DFT results

With r²SCAN, we obtain for CoMnTi₂ (space group P4/mmm) an average net Bader charge per Ti atom of 1.24 e, an average net Bader charge per Mn atom of -1.18 e and an average net Bader charge per Co atom of -1.30 e.

Calculations on InMg₃Sc₄ (space group I4/mmm) with r²SCAN yield an average net Bader charge per Sc atom of 1.06 e, an average net Bader charge per Mg atom of -0.50 e and an average net Bader charge per In atom of -2.72 e.

Calculations on Fr₃LaP₂O₈ (space group P3̄m1) with r²SCAN yield an average net Bader charge per Fr atom of 0.89 e, an average net Bader charge per La atom of 2.29 e, an average net Bader charge per P atom of 3.85 e and an average net Bader charge per O atom of -1.58 e.

Calculations on Ga₂AuBa (space group Cmcm) with r²SCAN yield an average net Bader charge per Ba atom of 1.24 e, an average net Bader charge per Au atom of -1.19 e and an average net Bader charge per Ga atom of -0.02 e.

Calculations on Zr₃Sc (space group Imm2) with r²SCAN yield an average net Bader charge per Sc atom of 1.12 e and an average net Bader charge per Zr atom of -0.37 e.

Calculations on CaCrNiP2 (space group I-4m2) with r²SCAN yield an average net Bader charge per Ca atom of 1.45 e, an average net Bader charge per Cr atom of 0.90 e, an average net Bader charge per Ni atom of -0.02 e and an average net Bader charge per P atom of -1.17 e.

Calculations on GdC₆N₉ (space group Cmcm) with r²SCAN yield an average net Bader charge per Gd atom of 2.30 e, an average net Bader charge per C atom of 1.80 e and an average net Bader charge per N atom of -1.45 e.

Calculations on K₂ZrB₂O₆ (space group R3̄m) with r²SCAN yield an average net Bader charge per K atom of 0.86 e, an average net Bader charge per Zr atom of 2.75 e, an average net Bader charge per B atom of 2.41 e and an average net Bader charge per O atom of -1.55 e.

With r²SCAN, we obtain for Ce2Pt2Pb (space group P4/mbm) an average net Bader charge per Ce atom of 1.53 e, an average net Bader charge per Pt atom of -1.34 e and an average net Bader charge per Pb atom of -0.39 e.

Calculations on Al₉Pd₄La₁₁ (space group Cmmm) with r²SCAN yield an average net Bader charge per La atom of 1.18 e, an average net Bader charge per Pd atom of -1.46 e and an average net Bader charge per Al atom of -0.80 e.

Calculations on Mg3BeAl8O16 (space group P63mc) with r²SCAN yield an average net Bader charge per Mg atom of 1.74 e, an average net Bader charge per Be atom of 1.76 e, an average net Bader charge per Al atom of 2.59 e and an average net Bader charge per O atom of -1.73 e.

With r²SCAN, we obtain for LaHfZrIr2 (space group I-4m2) an average net Bader charge per La atom of 1.47 e, an average net Bader charge per Hf atom of 1.42 e, an average net Bader charge per Zr atom of 1.44 e and an average net Bader charge per Ir atom of -2.16 e.

With r²SCAN, we obtain for InMg₂Sc (space group Cmcm) an average net Bader charge per Sc atom of 1.21 e and an average net Bader charge per In atom of -2.95 e.

Calculations on strontium pyrotantalate (space group Cmc2₁) with r²SCAN yield an average net Bader charge per Sr atom of 1.66 e, an average net Bader charge per Ta atom of 3.00 e and an average net Bader charge per O atom of -1.33 e.

Calculations on Ra2PtScO6 (space group Fm-3m) with r²SCAN yield an average net Bader charge per Ra atom of 1.62 e, an average net Bader charge per Pt atom of 1.76 e, an average net Bader charge per Sc atom of 2.08 e and an average net Bader charge per O atom of -1.18 e.

With r²SCAN, we obtain for Mg13Mn (space group C2/m) an average net Bader charge per Mn atom of -6.83 e.

With r²SCAN+rVV10, we obtain for PbCaSr₂Br₈ (space group P2/m) an average net Bader charge per Sr atom of 1.60 e, an average net Bader charge per Ca atom of 1.58 e, an average net Bader charge per Pb atom of 1.24 e and an average net Bader charge per Br atom of -0.75 e.

With r²SCAN, we obtain for In₉Pt₂Ba (space group P6/mmm) an average net Bader charge per Ba atom of 1.28 e, an average net Bader charge per Pt atom of -1.30 e and an average net Bader charge per In atom of 0.15 e.

Calculations on Zn₄AuCa (space group Cmcm) with r²SCAN yield an average net Bader charge per Ca atom of 1.39 e, an average net Bader charge per Au atom of -1.11 e and an average net Bader charge per Zn atom of -0.07 e.

Calculations on InFe₈Ta₃ (space group P3m1) with r²SCAN yield an average net Bader charge per Ta atom of 0.88 e, an average net Bader charge per Fe atom of -0.35 e and an average net Bader charge per In atom of 0.13 e.

Calculations on CuTi₃O (space group Cmcm) with r²SCAN yield an average net Bader charge per Ti atom of 1.11 e, an average net Bader charge per Cu atom of -1.82 e and an average net Bader charge per O atom of -1.52 e.

Calculations on Zn₃Cu₈Sr₃ (space group Immm) with r²SCAN yield an average net Bader charge per Sr atom of 1.33 e, an average net Bader charge per Cu atom of -0.45 e and an average net Bader charge per Zn atom of -0.13 e.

With r²SCAN, we obtain for Ga₂ZnHf₆ (space group P6̄2m) an average net Bader charge per Hf atom of 0.82 e, an average net Bader charge per Zn atom of -1.75 e and an average net Bader charge per Ga atom of -1.58 e.

Calculations on PdAgBr₅ (space group C2/c) with r²SCAN+rVV10 yield an average net Bader charge per Ag atom of 0.64 e, an average net Bader charge per Pd atom of 0.62 e and an average net Bader charge per Br atom of -0.25 e.

Calculations on Fe₄Ge (space group I4/m) with r²SCAN yield an average net Bader charge per Fe atom of 0.10 e and an average net Bader charge per Ge atom of -0.38 e.

With r²SCAN, we obtain for InNi₄U (space group F4̄3m) an average net Bader charge per U atom of 1.30 e, an average net Bader charge per Ni atom of -0.39 e and an average net Bader charge per In atom of 0.26 e.

With r²SCAN, we obtain for Al₈Au₄SrSi (space group P4mm) an average net Bader charge per Sr atom of 1.38 e, an average net Bader charge per Au atom of -3.46 e, an average net Bader charge per Al atom of 1.80 e and an average net Bader charge per Si atom of -1.94 e.

With r²SCAN, we obtain for In₂Cu₂Pd₂TiHf (space group P4̄m2) an average net Bader charge per Hf atom of 1.62 e, an average net Bader charge per Ti atom of 1.41 e, an average net Bader charge per Pd atom of -1.19 e, an average net Bader charge per Cu atom of -0.50 e and an average net Bader charge per In atom of 0.17 e.

With r²SCAN+U, we obtain for NiP4O12 (space group C2/c) an average net Bader charge per Ni atom of 1.64 e, an average net Bader charge per P atom of 3.86 e and an average net Bader charge per O atom of -1.42 e.

Calculations on Al₂Pd₆B (space group Fm3̄m) with r²SCAN yield an average net Bader charge per Pd atom of -0.57 e, an average net Bader charge per Al atom of 1.51 e and an average net Bader charge per B atom of 0.40 e.

Calculations on Rh7Ga3 (space group C2/m) with r²SCAN yield an average net Bader charge per Rh atom of -0.29 e and an average net Bader charge per Ga atom of 0.67 e.

With r²SCAN, we obtain for zinc blende gallium(III) phosphide (space group F4̄3m) an average net Bader charge per Ga atom of 0.91 e and an average net Bader charge per P atom of -0.91 e.